1. As2 Ni5 (Ibam, orthorhombic): SevenNet-0 (machine-learned potential) min. optical phonon freq. at Γ (imag. as negative) -30.59 1/cm
2. LaNi2Ga (R-3m): hybrid DFT (HSE06) computed E_g 0.00 eV
3. V7Ge (I4/mmm), (100) surface, 10.5 Å film: DFT (r2SCAN) E_vac − E_F 4.62 eV
4. Au3 Ba2 Ge1 (Pmm2, orthorhombic), Pd_Au (next to 3 Au), doped with 16.7% palladium: DFT (r2SCAN) cell length a 4.469 Å, lattice parameter b 4.666 Å, lattice parameter c 8.014 Å, average nearest-neighbor distance at the 3-coordinate dopant site 2.761 Å, change in cell volume per atom -1.055 %
5. Hg6 S1 Se5 (C2, monoclinic), Sb_Se (site 2 of 3), site fraction 1/15: rVV10 (remark: doubtful) net spin magnetisation per cell 0.319 μ_B, largest local spin magnetic moment μ_spin 0.076 μ_B
6. LiInSi2O6 (C2/c), (001) surface, 5.1 Å film: DFT (PBEsol) computed minimum direct band gap 1.319 eV
7. Y2CoAl4Ge2, (001) film, about 10 Å thick (on the ordered crystal's own axes), with La for the outermost Y: BEEF-vdW near-Fermi-level density of states (DOS, window half-width ≈ 0.2 eV) 0.595 states/eV per atom
8. Pb6 S2 Se1 Te3 (Cm, monoclinic): HISS computed E_g 1.16 eV
9. Al1 Ru4 Ta3 (P4/mmm, tetragonal), Si_Al, site fraction 1/4: r²SCAN+SOC (remark: doubtful: it includes the strain energy of another functional's geometry) energy of substitution 0.69 eV
10. Ag1 As1 O3 (R-3, rhombohedral), Ag_As^{×}, calculated in a cell of 30 atoms: r²SCANh computed maximum gap around the Fermi energy 1.289 eV, computed ε(lowest unoccupied) − ε(highest occupied) 1.289 eV
11. V2GaC (P63/mmc), (10-10) surface, 12.6 Å film: r²SCAN+SOC E_vac − E_F 4.01 eV
12. Al3 Ga2 In1 Sb6 (Pm, monoclinic): DFT (r2SCAN) cell length a 6.218 Å, lattice parameter b 4.397 Å, lattice parameter c 13.22 Å
13. In1 Si1 Te3 (P-31m, trigonal), freestanding sheet, 2 ML: GAM E_vac − E_VBM 5.04 eV
14. As1 C2 Hf4 Se1 (11-20) (P-6m2, hexagonal), film 6.8 angstroms in thickness: DFT (r2SCAN) surface formation energy 2.22 J m⁻²
15. Ca3 N3 V1 (Cmcm, orthorhombic), Cd_V, site fraction 1/4: TASK net spin magnetisation per cell 1 μ_B, largest local spin magnetic moment μ_spin 0.613 μ_B
16. InGaAsSb (P4mm), (110) surface, 13.4 Å film: r²SCAN+SOC computed E_g 0.00 eV
17. Al1 B8 Mg2 Ta1 (P6/mmm, hexagonal), Al_Ta^{×}, calculated in a cell of 48 atoms: DFT (r2SCAN) near-Fermi-level density of states (DOS, window half-width ≈ 0.4 eV) 0.122 states/eV per atom
18. In8 Mg1 (I4/mmm, tetragonal): hybrid DFT (HSE06) computed E_g 0.00 eV
19. Ag14 Ga1 Sn1 (Amm2, orthorhombic), V_Ag^{×} (site 6 of 7), calculated in a cell of 32 atoms: hybrid DFT (HSE06) near-Fermi-level density of states (DOS, window half-width ≈ 0.4 eV) 0.244 states/eV per atom
20. ordered Hf0.5Ti0.5Te2 (P2/m, monoclinic), freestanding sheet, 1L: TASK (remark: doubtful) near-Fermi-level density of states (DOS, window half-width ≈ 0.2 eV) 0.250 states/eV per atom
21. Y3CuAl3Si2 (P-62m), (10-10) surface, 11.9 Å film: DFT (r2SCAN) surface formation energy 1.25 J m⁻²
22. Cd3SeTe2 (Cc), (010) surface, 13.5 Å film: hybrid DFT (HSE06) surface formation energy 0.27 J m⁻²
23. Pt1 Rh2 Y1 (C2/m, monoclinic), Ag_Pt (site 1 of 2), site fraction 1/9: DFT (r2SCAN) cell length a 9.118 Å, lattice parameter b 5.265 Å, lattice parameter c 9.268 Å, average nearest-neighbor distance at the 6-coordinate dopant site 2.694 Å, change in cell volume per atom 0.421 %
24. As2 Ba1 Mg1 Sr1 (100) (Cmc21, orthorhombic), film 4.5 angstroms in thickness: hybrid DFT (HSE06) avg. NN distance r_NN 2.760 Å, extent of the slab's atomic coordinates along the surface normal 6.445 Å, shortest interatomic distance 2.581 Å